BaLaCuBO5 [P4bm] (+1.5% shear strain between [001] and [100]) was studied in optB88-vdW, where its computed electronic band gap equals 0.00 eV. monoclinic SnGeSe2 [Pm, no. 6] ([001]–[010] shear strain: +1.2%) was studied in DFT-LDA, where its elastic strain energy equals 0.153 meV per atom and its shear component of the stress tensor equals 0.169 GPa. rhombohedral MnFePt4Al2 [R-3m, no. 166] was studied in PET-OMat-S (machine-learned potential), where its wavenumber of the lowest-lying optical phonon at the Brillouin zone centre (negative if imaginary) equals -26.87 1/cm. Within PET-OMat-S (machine-learned potential), BiGaO3 [C2/m] (+0.8% uniaxial strain along [001]) is found to have a volume per atom of 13.9 Å³ per atom.